Calculated properties

Task: estimate the SCAN result for Sr2Sc2O5 (C2/m) (remark: doubtful: it includes the strain energy of another functional's geometry).
Answer: formation enthalpy -3.48 eV/atom

Q: What does DFT (r2SCAN) give for Zn2Ga3AlO8 (R-3m)?
A: The formation enthalpy is -2.23 eV/atom.

Task: estimate the DFT (r2SCAN) result for TaNb3AsP3 (Pmm2).
Answer: formation enthalpy -1.00 eV/atom

Q: What does mBEEF give for MgY4Se7 (Cm) (remark: doubtful: it includes the strain energy of another functional's geometry)?
A: The formation enthalpy is -1.93 eV/atom.

Task: estimate the AM05 result for KNa2MgH5 (Immm).
Answer: formation enthalpy -0.17 eV/atom

Task: estimate the DFT (r2SCAN) result for PdPtCl6 (R-3).
Answer: formation enthalpy -0.53 eV/atom

Q: What does DFT (r2SCAN) give for Mg2CdZn2O5 (R-3m)?
A: The formation enthalpy is -2.06 eV/atom.

Q: What does hybrid DFT (HSE06) give for MgSn3S2Se2 (R3m)?
A: The formation enthalpy is -0.60 eV/atom.